Computed values

r²SCAN+rVV10 run on ordered InSb0.5As0.5 [I-42d] finished: elastic constant C11 = 74.1 GPa, elastic constant C12 = 41.2 GPa, elastic constant C13 = 41.4 GPa, elastic constant C33 = 73.5 GPa, elastic constant C44 = 33.7 GPa, elastic constant C66 = 33.2 GPa
r2SCAN meta-GGA run on La3Rh8Pt [R-3m] finished: V/N = 18.2 A^3/atom
r2SCAN meta-GGA run on InZn2AuLa [I-4m2] finished: elastic constant C11 = 104 GPa, elastic constant C12 = 62.7 GPa, elastic constant C13 = 74.9 GPa, elastic constant C33 = 112 GPa, elastic constant C44 = 43.1 GPa, elastic constant C66 = 28.1 GPa
r2SCAN meta-GGA run on Ti6GeBi2 [P-62m] finished: Ti 3d partial density of states at the Fermi level per eV per Ti atom = 0.81, Ge 4s partial density of states at the Fermi level per eV per Ge atom = 0.003, Ge 4p partial density of states at the Fermi level per eV per Ge atom = 0.062, Bi 6s partial density of states at the Fermi level per eV per Bi atom = 0.003, Bi 6p partial density of states at the Fermi level per eV per Bi atom = 0.039